First-principles data

Task: estimate the DFT (PBEsol) result for AlIn3P2AsSb (Cm).
Answer: calculated E_gap 0.00 eV